DFT results

[r2SCAN meta-GGA] Cu3IrMg2(10-11) surface (R-3m) (remark: on (10−11), next to Cu): energy barrier for dissociating gaseous CH4 on the surface (r²SCAN) = 1.02 eV, E_a(CH4* dissociation, r2SCAN) = 1.15 eV, transition-state (TS) energy for CH4 splitting at the r2SCAN level = 1.02 eV